compound  symmetry  functional  remark  mixing energy relative to Rb2GeClBr3 and Rb2GeClI3 in the Immm structure [meV atom⁻¹]
Rb2GeClIBr2  Immm  PET-MAD-S 1.6 (machine-learned potential)  doubtful: the cell and its end members may not have kept one structure  30.57